Calculated properties

Cd5Mg2Te7 (R3m, rhombohedral), -1.6% [0001] uniaxial strain; PET-OMat-S (machine-learned potential); total energy per atom referenced to zero strain: 1.259 meV atom⁻¹; uniaxial stress (+ tensile, − compressive): -0.717 GPa
BaSrNi2Sn2 (Cm, monoclinic), biaxial ε_∥ = -0.75%, (001) plane; PET-MAD-S 1.6 (machine-learned potential); total energy per atom referenced to zero strain: 0.722 meV atom⁻¹; average in-plane stress (σ_xx + σ_yy)/2 (tensile > 0): -0.569 GPa
AuVF6 (R-3, rhombohedral), +1% [0001] uniaxial strain; r²SCAN; total energy per atom referenced to zero strain: -0.006 meV atom⁻¹; uniaxial stress (+ tensile, − compressive): 0.161 GPa
Ni5Ag3 (Fmmm), -3.6% uniaxial strain along [100], other dimensions held; EAM (force field); total energy per atom referenced to zero strain: 10.58 meV atom⁻¹; uniaxial stress (+ tensile, − compressive): -7.272 GPa
calcite-type InBO3, -1% [1-100] uniaxial strain; r²SCAN; total energy per atom referenced to zero strain: 0.834 meV atom⁻¹; uniaxial stress (+ tensile, − compressive): -2.360 GPa
BaCaTi2O6 (Pmm2, orthorhombic), biaxial ε_∥ = +2.4%, (100) plane; rigid-ion Morse (force field) (remark: doubtful); total energy per atom referenced to zero strain: 10.22 meV atom⁻¹; average in-plane stress (σ_xx + σ_yy)/2 (tensile > 0): 5.439 GPa
Pt2Sn3 (P21/m, monoclinic), biaxial ε_∥ = +3%, (010) plane; CHGNet 0.3.0 (machine-learned potential); total energy per atom referenced to zero strain: 2.654 meV atom⁻¹; average in-plane stress (σ_xx + σ_yy)/2 (tensile > 0): 0.665 GPa
Tl3AsSe3 (R3m, rhombohedral), +2.25% [1-100] uniaxial strain; GGA-PBEsol; total energy per atom referenced to zero strain: -0.224 meV atom⁻¹; uniaxial stress (+ tensile, − compressive): 0.042 GPa
Ga5AlN3As3 (P3m1, trigonal), biaxial ε_∥ = +1.2%, (0001) plane; PET-MAD-S 1.6 (machine-learned potential); total energy per atom referenced to zero strain: 2.797 meV atom⁻¹; average in-plane stress (σ_xx + σ_yy)/2 (tensile > 0): 2.212 GPa
Sn2Ge13Si (P3m1, trigonal), +5.4% shear deformation between [0001] and [11-20]; PET-OMAD-S (machine-learned potential); total energy per atom referenced to zero strain: 6.316 meV atom⁻¹; τ_shear: 1.535 GPa
Ta2Co (I4/mcm, tetragonal), +0.8% [001] uniaxial strain; EAM (force field); total energy per atom referenced to zero strain: 0.357 meV atom⁻¹; uniaxial stress (+ tensile, − compressive): 0.920 GPa
Ga2Al2NP3 (P3m1), -1.5% uniaxial strain along [0001]; r²SCAN; total energy per atom referenced to zero strain: 2.628 meV atom⁻¹; uniaxial stress (+ tensile, − compressive): -3.091 GPa
In4N2AsSb (P-4m2), +1.5% uniaxial strain along [100]; PET-OMat-S (machine-learned potential); total energy per atom referenced to zero strain: 0.999 meV atom⁻¹; uniaxial stress (+ tensile, − compressive): 0.853 GPa
In3GaAl4SbAs7 (Pm, monoclinic), (100) plane strained biaxially by +3.6%, remaining dimensions unchanged; PET-OMat-S (machine-learned potential); total energy per atom referenced to zero strain: 25.25 meV atom⁻¹; average in-plane stress (σ_xx + σ_yy)/2 (tensile > 0): 3.927 GPa
Ga3Al2AsNP3 (C2221, orthorhombic), biaxial ε_∥ = +0.5%, (001) plane; r²SCAN; total energy per atom referenced to zero strain: 0.497 meV atom⁻¹; average in-plane stress (σ_xx + σ_yy)/2 (tensile > 0): 0.803 GPa
RbLiGeF6 (P312), +1% biaxial strain in the (11-20) plane; PBEsol+D3; total energy per atom referenced to zero strain: 0.405 meV atom⁻¹; average in-plane stress (σ_xx + σ_yy)/2 (tensile > 0): 0.414 GPa
Cs2UO4 (I4/mmm, tetragonal), biaxial ε_∥ = +1.5%, (001) plane; r2SCAN+D3(BJ); total energy per atom referenced to zero strain: 4.301 meV atom⁻¹; average in-plane stress (σ_xx + σ_yy)/2 (tensile > 0): 2.181 GPa
TiTa4Fe5 (P4/mmm, tetragonal), biaxial ε_∥ = -2.4%, (001) plane; PET-OMat-S (machine-learned potential); total energy per atom referenced to zero strain: 14.27 meV atom⁻¹; average in-plane stress (σ_xx + σ_yy)/2 (tensile > 0): -6.721 GPa
Co2Pd3Fe (Pmm2, orthorhombic), -1% [001] uniaxial strain; EAM (force field); total energy per atom referenced to zero strain: 0.592 meV atom⁻¹; uniaxial stress (+ tensile, − compressive): -1.464 GPa
Mg2Zn3O5 (Imm2, orthorhombic), (001) plane strained biaxially by -4.5%, remaining dimensions unchanged; GGA-PBEsol; total energy per atom referenced to zero strain: 48.49 meV atom⁻¹; average in-plane stress (σ_xx + σ_yy)/2 (tensile > 0): -15.67 GPa
Co4Ag3 (R-3m, rhombohedral), +1.5% [11-20] uniaxial strain; EAM (force field); total energy per atom referenced to zero strain: 1.241 meV atom⁻¹; uniaxial stress (+ tensile, − compressive): 1.879 GPa
CdHgSSe (P3m1), -2.4% biaxial strain in the (0001) plane; TPSS; total energy per atom referenced to zero strain: 8.072 meV atom⁻¹; average in-plane stress (σ_xx + σ_yy)/2 (tensile > 0): -1.886 GPa
SrO (P63/mmc, hexagonal), biaxial ε_∥ = +1%, (11-20) plane; rigid-ion Morse (force field); total energy per atom referenced to zero strain: 1.589 meV atom⁻¹; average in-plane stress (σ_xx + σ_yy)/2 (tensile > 0): 1.474 GPa
PbFCl-type BiOBr, biaxial ε_∥ = -4.5%, (001) plane; PET-OMAD-S+D3(BJ) (machine-learned potential) (remark: doubtful: it relaxed to a cell whose proportions differ from the given one's by over 8%); total energy per atom referenced to zero strain: 36.49 meV atom⁻¹; average in-plane stress (σ_xx + σ_yy)/2 (tensile > 0): -6.681 GPa
Zr2ScFe2Cu (I4mm, tetragonal), biaxial ε_∥ = +1.2%, (110) plane; PET-OMAD-S (machine-learned potential); total energy per atom referenced to zero strain: 3.111 meV atom⁻¹; average in-plane stress (σ_xx + σ_yy)/2 (tensile > 0): 2.644 GPa
rock-salt ZnO, -0.5% [111] uniaxial strain; GGA-PBEsol; total energy per atom referenced to zero strain: 0.139 meV atom⁻¹; uniaxial stress (+ tensile, − compressive): -1.094 GPa
Ti3MoC3N (R3m, rhombohedral), biaxial ε_∥ = -2.25%, (10-10) plane; r²SCAN (remark: doubtful); total energy per atom referenced to zero strain: 20.99 meV atom⁻¹
CsTiSe2 (C2/c, monoclinic), (100) plane strained biaxially by -3%, remaining dimensions unchanged; PET-OMat-S (machine-learned potential); total energy per atom referenced to zero strain: 7.913 meV atom⁻¹; average in-plane stress (σ_xx + σ_yy)/2 (tensile > 0): -1.190 GPa
GaAlN2 (Cm, monoclinic), (100) plane strained biaxially by +1.5%, remaining dimensions unchanged; MACE-MPA-0 (machine-learned potential); total energy per atom referenced to zero strain: 6.687 meV atom⁻¹; average in-plane stress (σ_xx + σ_yy)/2 (tensile > 0): 6.232 GPa
La2Mo4O15 (P21/c, monoclinic), (001) plane strained biaxially by +1%, remaining dimensions unchanged; MACE-MPA-0 (machine-learned potential); total energy per atom referenced to zero strain: 1.034 meV atom⁻¹; average in-plane stress (σ_xx + σ_yy)/2 (tensile > 0): 1.035 GPa
Ba3SrTaNbO9 (P3m1, trigonal), biaxial ε_∥ = +3%, (0001) plane; MACE-MPA-0 (machine-learned potential); total energy per atom referenced to zero strain: 14.66 meV atom⁻¹; average in-plane stress (σ_xx + σ_yy)/2 (tensile > 0): 4.765 GPa
FeSi-type RuSi, +0.8% [110] uniaxial strain; r²SCAN; total energy per atom referenced to zero strain: 0.780 meV atom⁻¹; uniaxial stress (+ tensile, − compressive): 2.350 GPa